With r2SCAN with broken-symmetry determinants, we obtain for 3C-SiC:VV⁰ with ε = (+1.5, +1.5, 0)%, [¹³C] = 2.7% and [²⁹Si] = 0.8% an energy of the singlet state above the triplet of 0.17 eV. With r2SCAN energies of spin-polarised determinants, we obtain for the NV⁻ center in diamond with two Ge atoms at back sites under (−2, −2, +2)% strain an energy of the singlet state above the triplet of 0.23 eV. Calculations on NV⁻ in 3C-SiC at (+0.75, +0.75, +2)% strain with r2SCAN with broken-symmetry determinants yield an energy of the singlet state above the triplet of 0.20 eV.